{"compound": "beta-Si3N4", "space_group": "P6_3/m", "system": "C dopant on a N site (CN) (site 1 of 2), sublattice concentration 1/16", "method": "PBE", "net spin moment of the cell [μB]": 1, "largest spin moment on one atom [μB]": 0.354}